Simulation summary

NbRu2 [P63/mmc]; PET-OMat-S (machine-learned potential) (remark: without LO-TO splitting); highest Γ-point phonon frequency: 201 cm^-1
TiGeO4 [I-4m2]; SevenNet-l3i5 (machine-learned potential); softest optical mode frequency at q = 0 (negative if unstable): 162.8 cm^-1
MoNi [P4/mmm]; LDA; atomic volume: 12.5 A^3/atom
In3V2 [C2/m, #12]; PBEsol (remark: without LO-TO splitting); highest Γ-point phonon frequency: 312 cm^-1
Hf4AsPTe4 [C2/m, #12]; HSE06+D3(BJ); atomic volume: 23.5 A^3/atom
GaIn3ScN5 [R3m, #160]; PBEsol (remark: without LO-TO splitting); highest Γ-point phonon frequency: 670 cm^-1
AuNa2H5 [I4mm, #107]; PBEsol+D3; atomic volume: 11.6 A^3/atom
Al5PtTi2 [Cmmm, #65]; rev-vdW-DF2; computed Eg: 0.00 eV